Computed values

r2SCAN run on orthorhombic TiBaSe3 (Cmc2_1) finished: net magnetic moment μ = 0.00 Bohr magnetons per atom
r2SCAN run on triclinic ReCa4N4 (P-1), V_N× center, μ_N at the N-rich limit finished: formation energy = 2.88 eV